Calculated properties

* InGaZnO₄ (amorphous, quench rate = 270 K/ps), O atom (bonded to 1 In, 2 Ga and 1 Zn; to 2 In and 1 Ga without the defect; 2.57 Å from the defect) at an O vacancy with one H 3.6 Å away (charge -1; as H on metal; the missing O was bonded to 2 In and 1 Ga; the metals nearest to the vacant site are Zn at 1.5 Å, In at 1.9 Å, Zn at 2.1 Å, Zn at 2.6 Å and Ga at 3.0 Å): r²SCAN (remark: such values missed their lab check; a learned potential made the glass; metals trap two of the electrons, and in HSE06 such forms are almost never as stable as charge +1; includes a lasting rearrangement of the glass) ¹⁷O quadrupolar coupling constant C_Q -1.77 MHz, η (EFG) 0.80
* MFM capacitor of tetragonal (P4mm) PbZr₀.₅Ti₀.₅O₃ (001) with its TiN(001) top and bottom electrodes shorted, 17 cation planes thick, ending in PbO, ordered alloy, rock-salt TiN strained to fit the film, abrupt single-domain model: RPBE on r2SCAN+rVV10 geometries (remark: the same calculation in HSE06 missed its lab check; the electrode is strained by up to 5.5%; sensitive to spin; a band edge is near the Fermi level in r2SCAN+rVV10, so carriers may spill into the film; electrons in the film probably pin an interface's barrier) electron Schottky barrier height with polarization pointing away from the interface 0.02 eV, φBn at the interface where P points from the film into the electrode 0.45 eV, Φp (P pointing away from the interface) 2.46 eV, hole barrier height for polarization directed toward the interface 2.03 eV
* zinc-blende ZnS in F-43m, S on Zn's site, net spin 0 μB at charge 0 and 1 μB at charge -1: r²SCAN (remark: a lower electronic state was found; such values missed their lab check) structural relaxation energy of the q = 0 state from the atomic positions of the q = -1 state 0.81 eV, structural relaxation energy of the q = -1 state from the atomic positions of the q = 0 state 1.28 eV
* thermal ALD of CuAl2 on Al/Cu-terminated θ-CuAl2(101) from Cu(P(CH3)3)(acac), then Al(C2H5)3, doses: 10 Pa for 2 s then 100 Pa for 10 s, with 5 s purges, acac: acetylacetonate: a mean-field microkinetic model on RPBE//rev-vdW-DF2 (worse than guessing on published processes) (remark: this model missed its lab check; growth from the precursor alone may be false; the precursor already loosens a ligand as it lands; the model has no sink for the precursor's carbon, so any that stays limits growth; saturation is unsure, as dense layers rebuild the surface; no growth of CuAl2, with solid Al2O3 favoured; that may be false, as this functional puts deposition too far uphill) net Al deposition per ALD cycle at 100 °C -0.0078 atoms/nm², net Cu deposition per ALD cycle at 100 °C 0.021 atoms/nm²
* surface reaction CH₃CH(CH₃)OH* → CH₃C(CH₃)OH* + H* over Ru(0001) at a Me-amd coverage of 3.1 per nm², 1.59 nm² cell, Me-amd: N,N'-dimethylacetamidinate: RPBE//rev-vdW-DF2 (remark: the barrier may be too high, as the path starts above the reactants' lowest state; the reactant is unbound in this method, so this means little) activation energy from the adsorbed reactant 3.45 eV
* tetragonal BaTiO₃, Nb_Ba defect: DD-RSH-CAM (remark: the perfect host is probably unstable at 0 K; less sure for a partly filled d or f shell) (+3/+2) level relative to the valence band maximum 2.85 eV, (+3/+2) level's depth below the conduction band minimum 1.46 eV, (+2/+1) level relative to the valence band maximum 3.65 eV, (+2/+1) level's depth below the conduction band minimum 0.67 eV
* amorphous In-Zn-O with In:Zn = 2:1, In atom (bonded to 6 O; 3.57 Å from the defect) at interstitial H (charge -1; as H on metal; nearest metals In at 1.9 Å, In at 2.0 Å, Zn at 2.5 Å, Zn at 2.8 Å and In at 3.0 Å): r²SCAN (remark: such values missed their lab check, which had only other elements; a learned potential made the glass; usually not the lowest form at this charge) ¹¹⁵In NQCC (C_Q) 158 MHz, η (EFG) 0.64
* bare GaN(10-10), ordered monolayer of the phosphonic acid C8H19O3P (R-PO(OH)2 → RPO3H* + H*, R = octyl, H* on a surface anion), 3.04 molecules per nm², 1 per cell: BEEF-vdW on rev-vdW-DF2 geometries (remark: not checked against measurements; protons moved, so the layer isn't quite the equation's product) energy change per molecule on reaction of the gas with the uncoated surface (negative if energy is released) -5.28 eV
* oxygen vacancy with added NH near the interface of HfO₂ on silicon(001), interface 1 (upper Si(001) against HfO₂) + 0.3 Å into a-HfO₂: HSE06 (remark: one site in one model; the defect moves or rebonds away from this site; a nearby site is lower; the passivant doesn't stay bonded at the defect; includes a wider rearrangement of the stack; its depth differs with its charge; not checked against measurements) reaction energy for passivation exchanging atoms with gas-phase N₂ and H₂, Fermi level at mid-gap of Si, exothermic negative -3.08 eV, passivation reaction energy (negative if exothermic) from NH₃, releasing H₂, Fermi level at mid-gap of Si -1.97 eV
* bilayer of GaSe-type Ga2SSe (Se-Ga-Ga-S from the bottom) on PtSe2 midway between AbC AbbA and AbC BccB stacking, bottom-up stacking notation, uppercase anions, strained into a commensurate 1×1 cell: rev-vdW-DF2 (remark: not checked against measurements; sensitive to the choice of valence shells) energy relative to AbC AbbA stacking 17.60 meV per unit cell, d_int (distance between the layers' facing atomic planes) 3.229 Å
* α-quartz SiO₂ in P3₂21, no. 154, Hf_Si–N_O pair, charge +1, spin 1, about C1 symmetry, nucleus: N with 1 Si at 1.81 Å and 1 Hf at 2.33 Å, part of the defect and with the most spin: HSE06 smallest-magnitude principal value of the ¹⁴N hyperfine tensor -21.7 MHz, principal component of A(¹⁴N) with the second-largest magnitude 44.5 MHz, A(¹⁴N) principal value (largest in magnitude) 45.1 MHz, core spin-polarisation contribution to the ¹⁴N Fermi contact term -44.1 MHz
* ceria (CeO2) in Fm-3m, interstitial Co: HSE06 nearest-neighbor Co-O distance (charge state +4) 1.85 Å, nearest-neighbor Co-O distance (charge state +2) 2.25 Å, nearest-neighbor Co-O distance (charge state +1) 2.15 Å
* reaction MoO2(acac)2* → MoO2(CH3C(O)CC(CH3)O)(acac)* + H* on Mo(110) precovered with 9.1 O per nm², 1.75 nm² cell, acac: acetylacetonate: harmonic transition-state theory on RPBE//rev-vdW-DF2 (remark: the barrier may be too high, as the path starts above the reactants' lowest state; may be too fast, as any rise to the separated fragments isn't counted) base-10 logarithm of the forward reaction rate constant in s⁻¹ at 200 °C 0.6, base-10 logarithm of the forward reaction rate constant in s⁻¹ at 300 °C 2.8, base-10 logarithm of the forward reaction rate constant in s⁻¹ at 400 °C 4.4, log10 of the reactive sticking probability at 300 °C, assuming no blocking by the layer -8.5
* vacancy-compensated Lu-doped Pca2₁ HfO₂, Lu on 6.25% of cation sites and vacancies on 1.56% of O sites, (111) film, -2% biaxial strain, Hf₃₀Lu₂O₆₃ SQS cell, single domain, axis 1 = long axis, axis 3 ∥ P (fluorite reference): LDA (remark: not checked against measurements) clamped-film piezoelectric coefficient d33,f along the film normal -2.23 pm/V
* In on Al's site near the interface of amorphous Al2O3 on bixbyite In2O3(001), 1.4 Å into the amorphous Al2O3 from interface 1, at a site bonded to 4 O, Fermi level at the VBM of bixbyite In2O3, against tetragonal In and fcc Al: r²SCAN (remark: one site in one model; not converged with the cell's size; not checked against measurements) ΔEf, charge state 0 3.89 eV
* gas-phase HBr activation by RhCl(CO) through oxidative addition to yield RhHBrCl(CO): transition-state theory with Eckart tunneling on CCSD(T)//ωB97X-D3(BJ) (remark: the same calculation in ωB97M-V missed its lab check on rates; needs a change of spin, so may be far slower; may be far slower at low pressure; a path in another spin may be far faster; its basis overbinds saddles with such heavy atoms, so the barrier is probably too low) log10(k∞/cm³ molecule⁻¹ s⁻¹) at 100 °C on the triplet surface -12.4, log10(k∞/cm³ molecule⁻¹ s⁻¹) at 200 °C on the triplet surface -12.2, log10(k∞/cm³ molecule⁻¹ s⁻¹) at 300 °C on the triplet surface -12.1, log10(k∞/cm³ molecule⁻¹ s⁻¹) at 400 °C on the triplet surface -12.0
* 4H-SiC, Mg_Si–Ti_Si pair, 4H polytype, charge -2, C1 symmetry, local vibrational mode: the 5th highest of 5, mostly of atoms other than the defect's Mg, in a phonon gap: r²SCAN squared amplitude of the normalized mass-weighted eigenvector on a C atom 2.08 Å from the defect Mg 0.60, KE(defect Mg)/KE(mode) 0.07, fraction of the mode's kinetic energy on a nearby Ti atom 0.05, squared amplitude of the normalized mass-weighted eigenvector on a C atom 2.09 Å from the defect Mg 0.02
* amorphous In2O3, In atom (bonded to 5 O; 2.22 Å from the defect) at an O vacancy (charge +2; the missing O was bonded to 3 In; nearest metals In at 2.2 Å, In at 2.3 Å, In at 2.4 Å, In at 3.1 Å and In at 3.2 Å): HSE06 on r2SCAN geometries (remark: such values missed their lab check, which had only other elements; a learned potential made the glass) ¹¹⁵In NQCC (C_Q) -194 MHz
* a Si dangling bond (backed by two O and one Si) near the interface of SiO2 on Si0.75Ge0.25(110) strained to Si, 1.4 Å into the amorphous SiO2 from interface 1, total charge 0, reaction: Si• + NH3 → Si-NH2 + H: r²SCAN (remark: one path at one site in one model; the bonds that change differ from those named; the released atom ends up bonded, not free; only one step of a longer route, starting from an intermediate; only H's modes are counted; not checked against measurements) vibrational zero-point term in the forward activation barrier for ¹H -0.248 eV, ZPE correction to Ea,fwd with D in place of H -0.176 eV, change in reverse barrier height due to zero-point energy, H case -0.048 eV, zero-point energy correction to the reverse barrier for deuterium -0.034 eV
* GaAs (F-43m) with Y on 3.12% of the Ga sites (6.9×10²⁰ cm⁻³), periodic array of neutral dopants, at the undoped r2SCAN lattice, no spin-orbit coupling: HSE06 on r2SCAN geometries (remark: not checked against measurements) energy separation of the L valley from the lowest conduction band minimum in the undoped crystal 0.411 eV, change with doping in the height of the L valley above the conduction band edge 0.005 eV
* beta-Si3N4 in P63/m, Al on Si's site next to Ti on Si's site, charge 0, spin 1/2, about C1 symmetry, nucleus: N with 3 Si at 1.74 to 1.76 Å, 2.8 Å from the atom with the most spin: HSE06 smallest-magnitude principal value of the ¹⁴N hyperfine tensor 1.24 MHz, principal component of A(¹⁴N) with the second-largest magnitude 1.25 MHz, A(¹⁴N) principal value (largest in magnitude) 21.6 MHz, core spin-polarisation contribution to the ¹⁴N Fermi contact term -6.63 MHz
* amorphous In-Zn-O with In:Zn = 1:5, O atom (bonded to 1 In and 3 Zn; 2.75 Å from the defect) at interstitial H (charge -1; as H on metal; nearest metals Zn at 1.7 Å, In at 1.9 Å, In at 2.8 Å, Zn at 2.8 Å and Zn at 2.9 Å): r²SCAN (remark: not checked against measurements; a learned potential made the glass; usually not the lowest form at this charge; without the cell's charged background, about 0.2 eV higher per unit of positive charge; with the core hole its sign may differ) initial-state O 1s binding energy relative to the average for oxygen in the defect-free film 0.01 eV, initial-state O 1s core-level binding energy shift relative to the same atom in the defect-free structure -0.28 eV
* HF-induced splitting of Ga(OH)₂(H₂O)-SbH₂ (GaSb model cluster) at its Ga–Sb bond under aqueous conditions, 3 added explicit waters, c(etchant) = 1 mol/L, via initial addition of the new group to the metal: ωB97M-V/SMD//B3LYP-D4 (remark: this method missed its lab check; the change with temperature is unreliable; the metal has fewer neighbors than in many solids, so may react far more easily than its film; the metal may hold too few waters; ωB97M-V's barriers on metals are below measured ones) log10 of the pseudo-first-order Eyring rate constant per bond in s⁻¹ at 80 °C and 1 mol/L etchant -3.0
* amorphous phase of In-Ga-Zn-O with 10:1:1 cation stoichiometry, O atom (bonded to 2 In and 1 Ga; to 3 In and 1 Ga without the defect; 3.55 Å from the defect) at interstitial H (charge +1; as a hydroxyl; nearest metals Ga at 2.4 Å, In at 2.6 Å, In at 2.8 Å, In at 2.9 Å and Zn at 3.2 Å): r²SCAN (remark: such values missed their lab check; a learned potential made the glass; includes a lasting rearrangement of the glass) ¹⁷O quadrupolar coupling constant C_Q 4.15 MHz, η (EFG) 0.67
* amorphous In-Zn-O with In:Zn = 5:1, O atom (bonded to 4 In at 2.10 to 2.22 Å), non-defective cell, melt-quench realization 4: r2SCAN with semicore states (remark: such values missed their lab check; a learned potential made the glass; the sign means little, as η is near 1) ¹⁷O quadrupolar coupling constant C_Q 1.68 MHz
* monoclinic ZrO₂ in P2₁/c, no. 14, Sc_Zr–Va_O pair, charge 0, spin 1/2, on the O site with 3 Zr at a mean 2.09 Å, about C1 symmetry, nucleus: O with 2 Zr at 2.03 to 2.06 Å and 1 Sc at 2.13 Å, 3.62 Å from the atom with the most spin: HSE06 site-projected net spin of p character (PAW sphere) 0.010 electrons
* Al in Fm3̄m, no. 225, Fe_Al defect: RPBE on r2SCAN geometries (remark: not checked against measurements) Fe defect formation energy (reference: elemental bulk Fe) -0.29 eV
* thermal ALD of Mo5Si3 on Si-terminated Mo5Si3(110) from Mo(CO)6, then SiH2Cl2, doses: 10 Pa for 2 s then 100 Pa for 10 s, with 5 s purges: a mean-field microkinetic model on r2SCAN+rVV10//rev-vdW-DF2 (worse than guessing on published processes) (remark: this model missed its lab check; growth from the precursor alone may be false; the model has no sink for the precursor's carbon, so any that stays limits growth; some by-products' volatility is assumed; no growth of Mo5Si3, with solid MoC favoured; that may be false, as this functional puts deposition too far uphill) net Mo deposition per ALD cycle at 100 °C 0.00 atoms/nm², net Si deposition per ALD cycle at 100 °C 0.00 atoms/nm²
* Al diffusion along the Σ13 (431)[-111] symmetric tilt grain boundary in fcc Cu: RPBE (remark: the same calculation in r2SCAN missed its lab check) solute segregation energy from the preferred site in bulk copper (negative for binding) -0.11 eV
* H-passivated Si(111) (one H per top-layer Si) after substitution of Br for H at 2.6 nm⁻², recoil ejection of SiBr from the surface, 18.73 eV of recoil energy imparted along the outward normal to the entire SiBr moiety, attached via 3 Si–Si bonds with its Si lying 2.25 Å beneath the topmost atom, 1.15 nm² simulation cell, 0 K, single run: r2SCAN molecular dynamics magnetic moment summed over the atomic spheres of the SiBr at 73.88 fs 0.18 μ_B, magnetic moment summed over the atomic spheres of the SiBr at 86.32 fs 0.18 μ_B, magnetic moment summed over the atomic spheres of the SiBr at 99.38 fs 0.14 μ_B
* parallel bilayer of CdI2-type ZnI2 in AbC CaB stacking, stacking notation starts at the bottom, capitals mark anions: r2SCAN+rVV10 (remark: not checked against measurements) ΔE_stack vs. AbC AbC 66.85 meV per unit cell, d_int (distance between the layers' facing atomic planes) 4.244 Å
* CuCl(110) surface, ligand transfer Cl* + BBr3 → Br* + BClBr2, which hands Br to a top Cu atom (originally bonded to 3 Cl), 1.60 nm² surface cell: r2SCAN+rVV10 (remark: this method missed its lab check on barriers; the whole slab distorted, so it may not be the real surface) activation energy Ea, referenced to the adsorbed state 0.51 eV, ETS relative to the separated reactants -0.11 eV, reverse barrier from an intermediate 0.14 eV